Calculated properties

Al4PAs3 in Cm
functional: DFT-LDA
volume: 21.9 Å³ per atom

LiScBi2O7 in C2
functional: DFT-LDA
remark: doubtful
hole eff. mass (directional harmonic avg.): 2.029 m_0

SiSn in Cm, #8
functional: r2SCAN meta-GGA
volume: 26.9 Å³ per atom

CuGaW2O8 in P2, +3% biaxial strain in the (001) plane
functional: DFT (PBEsol)
theoretical lowest direct bandgap: 0.631 eV